First-principles data

r²SCAN gives Pd6AlSn (space group P4/mmm) an EFG tensor eigenvalue Vzz for Al of -0.12 ×10²¹ V/m², a quadrupole asymmetry parameter for aluminum of 0.00, a magnitude of e²qQ/h at the Al site of 0.429 MHz, a frequency of the uppermost Al NQR line of 0.129 MHz, an EFG tensor eigenvalue Vzz for Sn of 1.68 ×10²¹ V/m² and a quadrupole asymmetry parameter for tin of 0.00. r²SCAN predicts that 3R-CaSi2 (space group R-3m) (remark: metallic, and in good metals electrons carry most of the heat) has an electron thermal conductivity ke at room temperature (WF law) of 17 W m-1 K-1, a Pugh's ratio B/G of 1.31, a longitudinal speed of sound of 7.53 km s⁻¹, a shear sound velocity of 4.63 km s⁻¹, an average sound velocity of 5.11 km s⁻¹, a Debye temp. of 539 K and a minimum lattice contribution to the thermal conductivity of 1.2 W m-1 K-1.